{"formula": "Cl2 Cs2 I2 Mg1", "sg": "I4/mmm, No. 139", "case": "-1.5% uniaxial strain parallel to [100]", "xc": "r2SCAN+D3(BJ)-ATM", "energy relative to the unstrained cell [meV/atom]": 0.571, "uniaxial stress, positive in tension [GPa]": -0.337}
{"formula": "Ba2 Ga4 In1 Mg1 Zn2", "sg": "C222, No. 21", "case": "(001) in-plane biaxial strain of -1.5%, no out-of-plane cell relaxation", "xc": "r2SCAN", "energy relative to the unstrained cell [meV/atom]": 4.152, "mean in-plane stress, positive in tension [GPa]": -1.949}